{"formula": "K4PtNiH4", "sg": "P4/mmm", "case": "(110)-oriented surface, 11.4 Å slab", "xc": "PBE", "electron affinity (EA) [eV]": 2.03}
{"formula": "HfZrAs4", "sg": "Pmn21", "xc": "vdW-DF-C09", "average DOS within approximately ±0.4 eV of the Fermi level [states/eV per atom]": 0.164}
{"formula": "rock-salt SnSe", "sg": "Fm-3m", "case": "Bi substituting for Sn, 1 in 16", "xc": "SevenNet-0 (machine-learned potential)", "substitutional energy [eV]": 0.30}
{"formula": "HfWN2", "sg": "P-6m2", "case": "zirconium at the hafnium position (Zr(Hf)), 11.1% Zr substitution", "xc": "PBE", "average DOS within approximately ±0.4 eV of the Fermi level [states/eV per atom]": 0.180}
{"formula": "zirconium silicate (ZrSiO4)", "sg": "I41/amd", "case": "(110)-oriented surface, 9.4 Å slab", "xc": "PBE0@PBE", "calculated minimum vertical band gap [eV]": 7.058}
{"formula": "SiSn", "sg": "P3m1", "case": "(11-20)-oriented surface, 6.4-Å-thick slab passivated with hydrogen", "xc": "HSE06@PBE", "electron affinity (EA) [eV]": 3.03}
{"formula": "molybdenum phosphide (MoP)", "sg": "P-6m2", "case": "(11-20)-oriented surface, 8.0 Å slab", "xc": "PBEsol", "mean nearest-neighbour distance [Å]": 2.401, "film thickness measured between the outermost atomic centers [Å]": 6.648, "smallest interatomic separation [Å]": 2.369}
{"formula": "PdNi4", "sg": "C2/m", "case": "(100)-oriented surface, 10.8 Å slab", "xc": "PBEsol", "average DOS within approximately ±0.2 eV of the Fermi level [states/eV per atom]": 1.692, "spin polarisation near the Fermi level [%]": -78.01, "highest spin moment of any atom [μB]": 0.769}
{"formula": "Sc2In2AlN5", "sg": "Imm2", "case": "(010)-oriented surface, 6.9 Å slab", "xc": "PBE", "calculated minimum vertical band gap [eV]": 0.930}
{"formula": "NiAgIn3", "sg": "P3m1", "case": "(11-20)-oriented surface, 9.3 Å slab", "xc": "r2SCAN+rVV10", "WF [eV]": 4.39}
{"formula": "Mg2CdZnO4", "sg": "Pmm2", "case": "bismuth at the zinc position (Bi(Zn)), 1-in-4 replacement", "xc": "r2SCAN+D4", "remark": "doubtful: it includes the strain energy of another functional's geometry", "substitutional energy [eV]": 3.58}
{"formula": "Li2AsPSe4", "sg": "P1", "xc": "PET-MAD-S 1.6 (machine-learned potential)", "bulk modulus B0 [GPa]": 21}